formula; space group; case; functional; result
CaAlSnH; No. 156; -; r2SCAN+D3(BJ); calculated bandgap 0.76 eV
Ti₂Ru₃Al; No. 65; -; HSE06; density of states within about 0.2 eV of the Fermi energy 0.370 states/eV per atom
ScCo₄Au; No. 216; -; PBEsol+SOC; net spin moment 0.92 μB per atom
Cu₂CdSiSTeSe₂; No. 8; -; r2SCAN; effective mass of electrons 0.13 m_0
Sn₂Ge₅Pb; No. 160; -; r2SCAN; "density of states within about 0.2 eV of the Fermi energy 0.114 states/eV per atom; Voigt–Reuss–Hill shear modulus 29.60 GPa; Hill-averaged Young's modulus 74.46 GPa; stiffness matrix element C11 91.54 GPa; stiffness matrix element C12 32.37 GPa; stiffness matrix element C13 26.55 GPa"
Al₂ZrO₅; No. 63; -; PBEsol+U; direction-averaged hole mass m_h (harmonic mean) 1.142 m_0
TaSe2; R-3m; +3% biaxial strain in the (0001) plane; HSE06+D3(BJ); lowest zone-center optical phonon frequency (negative if imaginary) 153.3 cm-1
W₃MoCo₂; No. 42; -; PBEsol; "longitudinal wave velocity of the polycrystalline aggregate 5.773 km s⁻¹; polycrystalline transverse sound velocity 3.114 km s⁻¹; θ_D from elastic constants 431.9 K"